First-principles data

## tetragonal Cu$_{2}$AgScF$_{8}$ [I-4], +1.2% biaxial strain in the (001) plane
GGA-PBEsol results
remark: doubtful: the gap is so narrow that the bands may be crossed or inverted
computed band gap E$_{g}$: 0.02 eV

## orthorhombic Cd$_{3}$SnSeTe$_{3}$ [Amm2], +4.5% shear strain between [100] and [010]
HSE06 results
computed band gap E$_{g}$: 0.54 eV

## tetragonal AuRh$_{2}$Y$_{3}$ [P4/mmm]
LDA results
computed band gap E$_{g}$: 0.00 eV

## Zr3TiC2Sn2 [P3m1]
GGA-PBEsol results
computed band gap E$_{g}$: 0.00 eV

## trigonal WHfSi$_{2}$C$_{4}$ [P3m1], P3m1 order with 10% unlike pairs
GGA-PBEsol results
computed band gap E$_{g}$: 0.00 eV

## InAlS2 [I-42d]
GGA-PBEsol results
computed band gap E$_{g}$: 1.25 eV

## tetragonal InAlPt [P4/nmm]
HSE06 results
computed band gap E$_{g}$: 0.00 eV

## orthorhombic Nb$_{2}$ZrTi$_{3}$GeSi$_{2}$ [Amm2]
mTASK results
computed band gap E$_{g}$: 0.00 eV

## HfNb2MoAs4 [Pmm2], on the lattice of TaNb2MoAs4
LDA results
computed band gap E$_{g}$: 0.00 eV

## tetragonal magnesium dicarbide [P4$_{2}$/mnm], +1.5% biaxial strain in the (110) plane
HSE06 results
computed band gap E$_{g}$: 3.88 eV

## rhombohedral VTi$_{3}$Te$_{6}$ [R-3]
HISS results
remark: doubtful
computed band gap E$_{g}$: 0.73 eV

## 8H-carborundum [P6$_{3}$mc], +3.6% shear strain between [11-20] and [1-100]
CAM-B3LYP results
computed band gap E$_{g}$: 5.59 eV
experiment: unstrained SiC (8H, P63mc): band gap = 2.86 eV (indirect, exciton gap)